First-principles data

Within r²SCAN, Pb on Si's site at the coherent twin boundary on (111) in SiC (F-43m) (a rotation twin, charge 0) (remark: not checked against measurements) is found to have a segregation energy at the site closest to the fault plane (negative = bound) of -0.052 eV and a change in fault energy per 1% of sites, estimated for a dilute random solid solution of 1.1 mJ/m². Within r²SCAN, substitutional Zr on the Al site at the maximum of the generalized stacking fault energy (GSFE) curve for 1/6[11-2] slip on the (111) plane in aluminum (Al) (Fm-3m, no. 225) (remark: not checked against measurements) is found to have a segregation energy at the site closest to the fault plane (negative = bound) of -0.253 eV and a change in fault energy per 1% of sites, estimated for a dilute random solid solution of -13.2 mJ/m². Ni substituting for Al at the unstable stacking fault for [001] slip on the (110) plane of ruthenium aluminide (RuAl) (Pm-3m, no. 221) was studied in r²SCAN (remark: not checked against measurements; the reference site may not be converged; this method probably overstates the magnetism; the straight path's top, though a path that relaxes sideways is lower), where its segregation energy at the site closest to the fault plane (negative = bound) equals 0.619 eV and its E_seg at the most stable site near the fault, negative for binding equals 0.026 eV. Substitutional Ga on the Ge site at the (111) extrinsic stacking fault in germanium (Ge) (Fd-3m, no. 227) (charge state -1) was studied in PBEsol on rescaled r2SCAN geometries (VASP) (remark: not checked against measurements), where its segregation energy at the site closest to the fault plane (negative = bound) equals 0.019 eV and its E_seg at the most stable site near the fault, negative for binding equals 0.015 eV. Interstitial C at the coherent twin boundary on (112) in W (Im-3m) was studied in r²SCAN (remark: not checked against measurements; may not be converged with the cell's size), where its segregation energy at the lowest-energy site in the fault (negative = bound) equals -1.991 eV. Within RPBE on rescaled rev-vdW-DF2 geometries, Br in place of one Si atom 1.5 Å below the Si-terminated IrSi(011) surface (axes b < a < c) (remark: the same calculation in rev-vdW-DF2 missed its lab check on pure metals; metastable, as the impurity lies over 1 eV lower away from the site; reference state: a whole plane shifted sideways, so it may depend on the slab's size) is found to have an E_seg (vs. equivalent site 4.5 Å deep, negative when this site is preferred) of 0.04 eV. Within RPBE on r2SCAN geometries, Ir-site Hf at the (111) ISF in iridium (Ir) (Fm-3m, no. 225) (remark: not checked against measurements) is found to have a segregation energy at the site closest to the fault plane (negative = bound) of -0.329 eV. Ru-site Rh at the (111) ISF in ruthenium (Ru) (Fm-3m, no. 225) was studied in r2SCAN (VASP) (remark: not checked against measurements), where its segregation energy at the site closest to the fault plane (negative = bound) equals 0.214 eV and its E_seg at the most stable site near the fault, negative for binding equals -0.019 eV. Interstitial O at the coherent twin boundary on (111) in Rh (Fm-3m) was studied in r²SCAN (remark: not checked against measurements), where its segregation energy at the lowest-energy site in the fault (negative = bound) equals -0.001 eV. Within PBEsol on r2SCAN geometries, As on Ag's site at the top of the slip by 1/6[11-2] on (111) in Ag (Fm-3m) (remark: not checked against measurements) is found to have a segregation energy at the site closest to the fault plane (negative = bound) of -0.075 eV. Within rev-vdW-DF2, Ta in place of one Ni atom in the top plane of the Ni-terminated δ-Ni2Si(100) surface (axes b < a < c) (remark: this method missed its lab check on pure metals; run without spin, though it may be magnetic; reference state: run without spin, though it may be magnetic) is found to have an E_seg (vs. equivalent site 4.4 Å deep, negative when this site is preferred) of 0.55 eV. Within BEEF-vdW on rescaled rev-vdW-DF2 geometries, Hf in place of one Co atom 3.0 Å below the Co/Si-terminated CoSi(100) surface (remark: the same calculation in rev-vdW-DF2 missed its lab check on pure metals) is found to have an E_seg (vs. equivalent site 4.3 Å deep, negative when this site is preferred) of -0.92 eV. Interstitial B at the coherent twin boundary on (111) in Pt (Fm-3m) was studied in r²SCAN (remark: not checked against measurements), where its segregation energy at the lowest-energy site in the fault (negative = bound) equals -0.137 eV. Within HSE06 on r2SCAN geometries (VASP), In substituting for Ga at the (110) antiphase boundary in gallium phosphide (GaP) (F-43m, no. 216) (laterally displaced from the ideal structure, net charge 0 e (e > 0)) (remark: not checked against measurements; the reference site may not be converged) is found to have a segregation energy at the site closest to the fault plane (negative = bound) of 0.033 eV and an E_seg at the most stable site near the fault, negative for binding of -0.084 eV. Cd-site Ca at the (111) ISF in cadmium telluride (CdTe) (F-43m, no. 216) (charge state 0) was studied in HSE06 on r2SCAN geometries (remark: not checked against measurements), where its segregation energy at the site closest to the fault plane (negative = bound) equals -0.039 eV. Interstitial carbon at a coherent (111) twin boundary in copper (Cu) (Fm-3m, no. 225) was studied in r²SCAN (remark: not checked against measurements), where its segregation energy at the lowest-energy site in the fault (negative = bound) equals -0.107 eV. Se on N's site at the I1 stacking fault on (0001) in AlN (P63mc) (charge +1) was studied in PBEsol on r2SCAN geometries (remark: not checked against measurements), where its dopant segregation energy at the site closest to the fault plane, taken from the side of the polar fault with the lower dopant energy, negative values meaning segregation is favored equals -0.016 eV and its minimum segregation energy over sites near the planar fault, for the side of the polar fault on which the defect has the lower energy, negative if bound to the fault equals -0.029 eV. Within PBEsol on rescaled r2SCAN geometries (VASP), Ga substituting for Al at the (111) antiphase boundary in scandium trialuminide (Al3Sc) (Pm-3m, no. 221) (fault vector 1/2[1-10]) (remark: not checked against measurements) is found to have a segregation energy at the site closest to the fault plane (negative = bound) of 0.004 eV and an E_seg at the most stable site near the fault, negative for binding of -0.025 eV. Substitutional P on the Ti site at the maximum of the generalized stacking fault energy (GSFE) curve for 1/3[-12-10] slip on the (10-10) plane in titanium (Ti) (P6_3/mmc, no. 194) was studied in r²SCAN (remark: not checked against measurements; the reference site may not be converged; this method probably overstates the magnetism), where its segregation energy at the site closest to the fault plane (negative = bound) equals 0.268 eV and its E_seg at the most stable site near the fault, negative for binding equals -0.468 eV. Zn-site Ag at the (111) ISF in zinc selenide (ZnSe) (F-43m, no. 216) (charge state -1) was studied in PBEsol on r2SCAN geometries (remark: not checked against measurements), where its dopant segregation energy at the site closest to the fault plane, taken from the side of the polar fault with the lower dopant energy, negative values meaning segregation is favored equals 0.003 eV and its minimum segregation energy over sites near the planar fault, for the side of the polar fault on which the defect has the lower energy, negative if bound to the fault equals -0.005 eV. Within RPBE on rescaled rev-vdW-DF2 geometries, C in place of one Al atom in the top plane of the Al/Ni-terminated NiAl(110) surface (C relaxes off the site) (remark: the same calculation in rev-vdW-DF2 missed its lab check on pure metals; reference state: metastable, as a structure with a displaced host atom lies lower) is found to have an E_seg (vs. equivalent site 4.2 Å deep, negative when this site is preferred) of -0.75 eV. Hf in place of one Si atom in the top plane of the Si-terminated MnP-type RhSi(011) surface (b < a < c setting) was studied in BEEF-vdW on rescaled rev-vdW-DF2 geometries (remark: the same calculation in rev-vdW-DF2 missed its lab check on pure metals; reference state: a whole plane shifted sideways, so it may depend on the slab's size), where its E_seg (vs. equivalent site 4.2 Å deep, negative when this site is preferred) equals -0.75 eV. Within HSE06 on r2SCAN geometries (VASP), In-site Y at the (111) ISF in indium phosphide (InP) (F-43m, no. 216) (charge state 0) (remark: not checked against measurements) is found to have a segregation energy at the site closest to the fault plane (negative = bound) of -0.091 eV. V_Sb at the (111) ISF in indium antimonide (InSb) (F-43m, no. 216) (charge state +1) was studied in r2SCAN (VASP) (remark: not checked against measurements; the reference site may not be converged; uncertain by about 0.005 eV from the potential step across the fault), where its dopant segregation energy at the site closest to the fault plane, taken from the side of the polar fault with the lower dopant energy, negative values meaning segregation is favored equals -0.049 eV.